BrLa5Sb3 [#193] | r2SCAN+rVV10 | permittivity at 633 nm (ε1): 4.1 | permittivity at 633 nm (ε2): 5.7